Simulation summary

Ag3Al7 (space group C2/m, monoclinic), (1 1 0) slab, 11.5-Å-thick slab by vdW-DF-C09 → density of electronic states g(E) within roughly 0.2 eV on either side of the Fermi level 0.369 states/eV per atom
CaLaAgSi3 (space group Fmmm), neutral La vacancy, 24-atom cell by DFT (LDA) → density of electronic states g(E) within roughly 0.4 eV on either side of the Fermi level 0.310 states/eV per atom